an isolated pair of neutral Kr and Pt atoms, lowest electronic state found, classical scattering by the repulsive part of the potential, by centre-of-mass energy by scalar-relativistic ωB97M-V (remark: not checked against measurements) -> elastic momentum-transfer cross section Qm at 100 eV 4.98 Å², elastic momentum-transfer cross section Qm at 300 eV 3.27 Å², elastic momentum-transfer cross section Qm at 1000 eV 1.88 Å², elastic momentum-transfer cross section Qm at 3000 eV 1.03 Å²
isolated neutral Mo–Os atom pair, lowest electronic state found, classical scattering by the repulsive part of the potential, by centre-of-mass energy by scalar-relativistic r2SCAN (remark: not checked against measurements) -> elastic momentum-transfer cross section Qm at 100 eV 4.73 Å², elastic momentum-transfer cross section Qm at 300 eV 3.25 Å², elastic momentum-transfer cross section Qm at 1000 eV 1.95 Å², elastic momentum-transfer cross section Qm at 3000 eV 1.09 Å²
an isolated pair of neutral Ne and K atoms, lowest electronic state found, classical scattering by the repulsive part of the potential, by centre-of-mass energy by scalar-relativistic LDA (remark: not checked against measurements) -> elastic momentum-transfer cross section Qm at 100 eV 2.56 Å², elastic momentum-transfer cross section Qm at 300 eV 1.37 Å², elastic momentum-transfer cross section Qm at 1000 eV 0.639 Å², elastic momentum-transfer cross section Qm at 3000 eV 0.256 Å²
isolated neutral Ge–Cs atom pair, lowest electronic state found, classical scattering by the repulsive part of the potential, by centre-of-mass energy by scalar-relativistic Hartree-Fock (remark: not checked against measurements) -> elastic momentum-transfer cross section Qm at 100 eV 5.25 Å², elastic momentum-transfer cross section Qm at 300 eV 3.15 Å², elastic momentum-transfer cross section Qm at 1000 eV 1.73 Å², elastic momentum-transfer cross section Qm at 3000 eV 0.900 Å²
an isolated pair of neutral O and K atoms, lowest electronic state found, classical scattering by the repulsive part of the potential, by centre-of-mass energy by scalar-relativistic CCSD(T) (remark: not checked against measurements) -> elastic momentum-transfer cross section Qm at 100 eV 2.08 Å², elastic momentum-transfer cross section Qm at 300 eV 1.22 Å², elastic momentum-transfer cross section Qm at 1000 eV 0.547 Å², elastic momentum-transfer cross section Qm at 3000 eV 0.216 Å²
isolated neutral Fe–I atom pair, lowest electronic state found, classical scattering by the repulsive part of the potential, by centre-of-mass energy by scalar-relativistic CCSD(T) (remark: not checked against measurements; less sure, as one determinant describes the pair poorly) -> elastic momentum-transfer cross section Qm at 100 eV 4.54 Å², elastic momentum-transfer cross section Qm at 300 eV 2.84 Å², elastic momentum-transfer cross section Qm at 1000 eV 1.52 Å²
an isolated pair of neutral N and Ne atoms, lowest electronic state found, classical scattering by the repulsive part of the potential, by centre-of-mass energy by scalar-relativistic MP2 (remark: not checked against measurements) -> elastic momentum-transfer cross section Qm at 100 eV 1.44 Å², elastic momentum-transfer cross section Qm at 300 eV 0.768 Å², elastic momentum-transfer cross section Qm at 1000 eV 0.323 Å², elastic momentum-transfer cross section Qm at 3000 eV 0.111 Å²
isolated neutral Co–Nb atom pair, lowest electronic state found, classical scattering by the repulsive part of the potential, by centre-of-mass energy by scalar-relativistic LDA (remark: not checked against measurements) -> elastic momentum-transfer cross section Qm at 100 eV 3.51 Å², elastic momentum-transfer cross section Qm at 300 eV 2.32 Å², elastic momentum-transfer cross section Qm at 1000 eV 1.35 Å², elastic momentum-transfer cross section Qm at 3000 eV 0.716 Å²
an isolated pair of neutral Na and S atoms, lowest electronic state found, classical scattering by the repulsive part of the potential, by centre-of-mass energy by scalar-relativistic CCSD(T) (remark: not checked against measurements) -> elastic momentum-transfer cross section Qm at 100 eV 2.45 Å², elastic momentum-transfer cross section Qm at 300 eV 1.36 Å², elastic momentum-transfer cross section Qm at 1000 eV 0.622 Å², elastic momentum-transfer cross section Qm at 3000 eV 0.245 Å²
isolated neutral N–Ba atom pair, lowest electronic state found, classical scattering by the repulsive part of the potential, by centre-of-mass energy by scalar-relativistic ωB97M-V (remark: not checked against measurements) -> elastic momentum-transfer cross section Qm at 100 eV 3.08 Å², elastic momentum-transfer cross section Qm at 300 eV 1.83 Å², elastic momentum-transfer cross section Qm at 1000 eV 0.874 Å², elastic momentum-transfer cross section Qm at 3000 eV 0.393 Å²
isolated neutral Sn–W atom pair, lowest electronic state found, classical scattering by the repulsive part of the potential, by centre-of-mass energy by scalar-relativistic CCSD(T) (remark: not checked against measurements) -> elastic momentum-transfer cross section Qm at 100 eV 5.58 Å²
isolated neutral Cl–Lu atom pair, lowest electronic state found, classical scattering by the repulsive part of the potential, by centre-of-mass energy by scalar-relativistic LDA (remark: not checked against measurements) -> elastic momentum-transfer cross section Qm at 100 eV 4.06 Å², elastic momentum-transfer cross section Qm at 300 eV 2.50 Å², elastic momentum-transfer cross section Qm at 1000 eV 1.32 Å², elastic momentum-transfer cross section Qm at 3000 eV 0.686 Å²